Calculated properties

1. 4-layer stack of H-MoTe2 in AbA BcB CaC AcA stacking, stacking listed bottom to top, anions in uppercase: optB86b-vdW (remark: not checked against measurements) V_2 − V_1 (mean electrostatic potential at each layer's atoms, layers numbered from the bottom) -46.7 mV, V_3 − V_2 (mean electrostatic potential at each layer's atoms, layers numbered from the bottom) -54.8 mV, V_4 − V_3 (mean electrostatic potential at each layer's atoms, layers numbered from the bottom) -10.8 mV
2. 3-layer WS2 with AbA BcB CbC stacking, stacking listed bottom to top, anions in uppercase: rev-vdW-DF2 with spin-orbit coupling (remark: not checked against measurements) V_2 − V_1 (mean electrostatic potential at each layer's atoms, layers numbered from the bottom) -52.0 mV, V_3 − V_2 (mean electrostatic potential at each layer's atoms, layers numbered from the bottom) -8.9 mV
3. 5-layer stack of WSe2 in AbA CaC BcB AbA BaB stacking, stacking listed bottom to top, anions in uppercase: rev-vdW-DF2 with spin-orbit coupling (remark: not checked against measurements) V_2 − V_1 (mean electrostatic potential at each layer's atoms, layers numbered from the bottom) 61.3 mV, V_3 − V_2 (mean electrostatic potential at each layer's atoms, layers numbered from the bottom) 53.0 mV, V_4 − V_3 (mean electrostatic potential at each layer's atoms, layers numbered from the bottom) 51.6 mV, V_5 − V_4 (mean electrostatic potential at each layer's atoms, layers numbered from the bottom) -8.8 mV
4. 4-layer stack of InSe in AbbA BccB AbbA BaaB stacking, stacking listed bottom to top, anions in uppercase: optB86b-vdW (remark: not checked against measurements) V_2 − V_1 (mean electrostatic potential at each layer's atoms, layers numbered from the bottom) 8.6 mV, V_3 − V_2 (mean electrostatic potential at each layer's atoms, layers numbered from the bottom) 8.9 mV, V_4 − V_3 (mean electrostatic potential at each layer's atoms, layers numbered from the bottom) -20.7 mV
5. parallel-stacked 6-layer MoSe2 with an AbA BcB AbA BcB AbA BcB sequence, stacking listed bottom to top, anions in uppercase: HSE06 on r2SCAN+rVV10 geometries (remark: not checked against measurements) V_2 − V_1 (mean electrostatic potential at each layer's atoms, layers numbered from the bottom) -37.2 mV, V_3 − V_2 (mean electrostatic potential at each layer's atoms, layers numbered from the bottom) 45.4 mV, V_4 − V_3 (mean electrostatic potential at each layer's atoms, layers numbered from the bottom) -45.3 mV, V_5 − V_4 (mean electrostatic potential at each layer's atoms, layers numbered from the bottom) 44.9 mV, V_6 − V_5 (mean electrostatic potential at each layer's atoms, layers numbered from the bottom) -53.2 mV
6. a 3-layer stack of MoSi2N4 in AbBcBbA BcCaCcB CaAbAaC stacking, sites lettered from the bottom, anions in capitals: DFT (LDA) (remark: not checked against measurements) V_2 − V_1 (mean electrostatic potential at each layer's atoms, layers numbered from the bottom) 136.9 mV, V_3 − V_2 (mean electrostatic potential at each layer's atoms, layers numbered from the bottom) 131.9 mV
7. a 4-layer stack of MoS2 in AbA BaB AbA BaB stacking, sites lettered from the bottom, anions in capitals: r2SCAN+rVV10 (remark: not checked against measurements) V_2 − V_1 (mean electrostatic potential at each layer's atoms, layers numbered from the bottom) 7.3 mV, interlayer electron transfer from layer 1 up to layer 2 -0.07 ×10¹² cm⁻², V_3 − V_2 (mean electrostatic potential at each layer's atoms, layers numbered from the bottom) 0.0 mV, interlayer electron transfer from layer 2 up to layer 3 0.00 ×10¹² cm⁻², V_4 − V_3 (mean electrostatic potential at each layer's atoms, layers numbered from the bottom) -7.3 mV, interlayer electron transfer from layer 3 up to layer 4 0.07 ×10¹² cm⁻²
8. 5-layer stack of BN in Ab Bc Cb Bc Ca stacking, stacking listed bottom to top, anions in uppercase: r2SCAN+rVV10 (remark: not checked against measurements) V_2 − V_1 (mean electrostatic potential at each layer's atoms, layers numbered from the bottom) 142.4 mV, interlayer electron transfer from layer 1 up to layer 2 -3.29 ×10¹² cm⁻², V_3 − V_2 (mean electrostatic potential at each layer's atoms, layers numbered from the bottom) 5.6 mV, interlayer electron transfer from layer 2 up to layer 3 -0.01 ×10¹² cm⁻², V_4 − V_3 (mean electrostatic potential at each layer's atoms, layers numbered from the bottom) -0.9 mV, interlayer electron transfer from layer 3 up to layer 4 0.03 ×10¹² cm⁻²
9. stack of α-In2Se3-type Ga2Se3 (fourfold side down), α-In2Se3-type Ga2Se3 (fourfold side down) and α-In2Se3-type Ga2Se3 (fourfold side up) (bottom to top) in AbBcA BcCaB CbAaC stacking, stacking listed bottom to top, anions in uppercase: HSE06 on r2SCAN+rVV10 geometries (remark: not checked against measurements) V_2 − V_1 (mean electrostatic potential at each layer's atoms, layers numbered from the bottom) -1268.4 mV, V_3 − V_2 (mean electrostatic potential at each layer's atoms, layers numbered from the bottom) 25.8 mV
10. 3-layer GaS with AbbA BccB CaaC stacking, stacking listed bottom to top, anions in uppercase: optB86b-vdW (remark: not checked against measurements) V_2 − V_1 (mean electrostatic potential at each layer's atoms, layers numbered from the bottom) -9.1 mV, V_3 − V_2 (mean electrostatic potential at each layer's atoms, layers numbered from the bottom) -22.0 mV